Computed values

| crystal | system | theory | remark | result |
|---|---|---|---|---|
| oxygen vacancy with incorporated nitrogen near the interface between amorphous HfO2 and the amorphous InGa3Zn2O8 beneath it | 5.8 Å into the amorphous HfO2 from interface 1 | DFT-HSE06 | one site in one model; a metastable level; this method missed its lab check | (0/-1) charge transition level above the a-InGa3Zn2O8 VBM 2.46 eV |
| oxygen vacancy (V_O) close to the interface between amorphous Al2O3 and amorphous InGa3Zn2O8 | 0.7 Å into the amorphous Al2O3 from interface 1 | HISS | one site in one model; one charge is only metastable; the same calculation in HSE06 missed its lab check | (+1/0) charge transition level above the a-InGa3Zn2O8 VBM 4.08 eV |